DFT results

AlH2(iPr-amd) adsorbed on Al/Cu-terminated η2-CuAl(001) (axes b < c < a), iPr-amd: N,N'-diisopropylacetamidinate by r2SCAN+rVV10//rev-vdW-DF2 (remark: the same calculation in rev-vdW-DF2 missed its lab check on binding energies) → harmonic free energy of adsorption at 10 Pa (200 °C) -0.93 eV, harmonic free energy of adsorption at 10 Pa (300 °C) -0.62 eV, harmonic free energy of adsorption at 10 Pa (400 °C) -0.30 eV
SiH3Br adsorbed on tetragonal MoSi2(110) with mixed Mo/Si termination by r2SCAN+rVV10//rev-vdW-DF2 (remark: the same calculation in rev-vdW-DF2 missed its lab check on binding energies) → harmonic free energy of adsorption at 10 Pa (200 °C) -0.58 eV, harmonic free energy of adsorption at 10 Pa (300 °C) -0.33 eV, harmonic free energy of adsorption at 10 Pa (400 °C) -0.09 eV